First-principles data

Rh2Bi in Fm-3m, cubic, substitutional aluminum impurity at the bismuth site, 1 in 8 by PBEsol → substitutional energy -0.9 eV
ordered BaZr₀.₅Ti₀.₅O₃ in Pmm2, point defect In_Ti, sublattice concentration 1/4 by PBEsol → substitutional energy 6.5 eV
TiP-type HfP in P63/mmc, S substituting for P (site 2 of 2), 1 in 16 by PBEsol → substitutional energy -0.1 eV
GaAl₅N₆ in P3m1, point defect Sc_Al (site 3 of 5), sublattice concentration 1/20 by MACE-MPA-0 (machine-learned potential) → substitutional energy 0.2 eV
MgZn3O4 in Amm2, Al substituting for Zn (site 2 of 2), 1 in 12 by PBE → substitutional energy -2.8 eV
ordered WS₀.₅Se₁.₅ in P3m1, vanadium-on-tungsten substitution (next to 3 S and 3 Se), sublattice concentration 1/8 by PET-OMAD-S+D3(BJ) (machine-learned potential) → substitutional energy -0.6 eV
CdSn₅O₆ in Pmm2, point defect F_O (site 1 of 4), sublattice concentration 1/12 by rVV10 → substitutional energy -0.8 eV
SnCuO₂ in P4mm, point defect Li_Cu, sublattice concentration 1/8 by rVV10 → substitutional energy -2.2 eV
Hf₂TiCN₂ in P3̄m1, point defect Mn_Ti, sublattice concentration 1/4 by PBE (remark: doubtful) → substitutional energy 3.4 eV
AuLi₃ in Fm3̄m, point defect Ni_Au, sublattice concentration 1/8 by PBE → substitutional energy 2.0 eV
TaWS₃Te in P3m1, point defect Sb_Ta, sublattice concentration 1/4 by rev-vdW-DF2 → substitutional energy 4.2 eV
3C-SiC in F4̄3m, point defect In_Si, sublattice concentration 1/27 by MACE-MPA-0+D3(BJ) (machine-learned potential) → substitutional energy 3.4 eV
sapphire (Al₂O₃), point defect Ti_Al, sublattice concentration 1/16 by PBE → substitutional energy 1.5 eV
ordered Ta₀.₅Nb₀.₅P in Imm2, point defect Ge_P (next to 4 Nb and 2 Ta), biaxial ε_∥ = +0.5% on (010) ≡ {100}_tet, doping level 1/18 by LDA → substitutional energy 1.8 eV
MgZnO2 in Pm, Li substituting for Zn (site 1 of 3), 1 in 6 by SevenNet-0 (machine-learned potential) → substitutional energy -0.5 eV
CuAu-ordered Ga₀.₅Al₀.₅N, point defect O_N, sublattice concentration 1/16 by MACE-MPA-0 (machine-learned potential) → substitutional energy -2.2 eV
MgZnSnO₄ in Imma, point defect Al_Sn, sublattice concentration 1/4 by PBEsol (remark: doubtful) → substitutional energy -1.9 eV
ordered W₀.₇₅Mo₀.₂₅S₂ in P6̄m2, point defect Sc_Mo, sublattice concentration 1/4 by r2SCAN+D3(BJ) → substitutional energy 0.5 eV
YAlO3 in Imma, Ca substituting for Y, 1 in 8 by PBEsol → substitutional energy 3.6 eV
TaSiC₂ in R3m, point defect As_C (next to 3 Si and 1 Ta), sublattice concentration 1/14 by PET-OMAD-S (machine-learned potential) → substitutional energy 0.5 eV
ordered CdSe₀.₅Te₀.₅ in P4̄m2, point defect As_Te, biaxial ε_∥ = -2.4% on (001), doping level 1/8 by PET-OMat-S (machine-learned potential) → substitutional energy 1.1 eV
Pt₆TiSi₂ in P3, point defect Sb_Si (site 1 of 2), sublattice concentration 1/6 by PBE (remark: doubtful: it includes the strain energy of another functional's geometry) → substitutional energy 1.5 eV
PtSSe in P3̄m1, point defect Bi_Pt, sublattice concentration 1/8 by LDA (remark: doubtful: it includes the strain energy of another functional's geometry) → substitutional energy 1.3 eV
WSeS in P3m1, Ta substituting for W (next to 6 S), 1 in 12 by PBE+D3(BJ) → substitutional energy -1.0 eV